(-111)-oriented monoclinic ZrO2 after surface hydroxylation (4.5 × 10¹⁴ OH/cm² in bridging sites), Zr atom (in C5H5Zr; bonded to 5 C, and to 3 O of the surface) of the adsorbed product of the step O-H* + (O)2Zr(C5H5)(NMe2)* → (O)3Zr(C5H5)* + HNMe2 (earlier: ZrCp(NMe2)3 binds at O-H and loses NMe2 as HNMe2, then the grafted group loses NMe2 as HNMe2 to another O-H), coverage = 0.75/nm2 by r2SCAN+rVV10 (remark: the product may have lower forms) => length of the shortest zirconium–carbon bond 2.54 angstrom, length of the longest zirconium–carbon bond 2.60 angstrom, d_min(Zr_ads–O_surf) 1.90 angstrom, longest Zr–O bond length to the surface 2.06 angstrom, height along the surface normal, measured from the adsorbate-free slab's topmost heavy atom 0.8 angstrom